Ti5Mn4Au [P4/mmm] by r2SCAN → average partial charge on titanium by Bader partitioning 1.16 e, average partial charge on manganese by Bader partitioning -1.13 e, average partial charge on gold by Bader partitioning -1.26 e
Sr3Ag3In8 [Immm] by r2SCAN → average partial charge on strontium by Bader partitioning 1.35 e, average partial charge on silver by Bader partitioning -0.43 e, average partial charge on indium by Bader partitioning -0.34 e
barium cuprate (BaCuO2) [Cmcm] by r2SCAN → average partial charge on barium by Bader partitioning 1.53 e, average partial charge on copper by Bader partitioning 1.00 e, average partial charge on oxygen by Bader partitioning -1.26 e
V3(P2S6)2 [C2] by r2SCAN+rVV10 → average partial charge on vanadium by Bader partitioning 1.43 e, average partial charge on phosphorus by Bader partitioning 1.19 e, average partial charge on sulfur by Bader partitioning -0.76 e